Compound, System, Theory, Remark, Formation energy (against Rh(CH2CHCHCH2)Cp(g)) [eV], ΔΔE_ads vs. clean surface (positive = weaker binding) [eV]
Rh(CH2CHCHCH2)Cp adsorbed on Rh(111) precovered with 5.7 NH per nm², surface cell area 1.57 nm², rev-vdW-DF2, this method missed its lab check on clean surfaces, -1.03, 1.80